Computed values

- S3W in Pm-3m, no. 221, (001) in-plane biaxial strain of +1.5%: DFT-r2SCAN (remark: without LO-TO splitting) highest zone-center phonon 357 cm⁻¹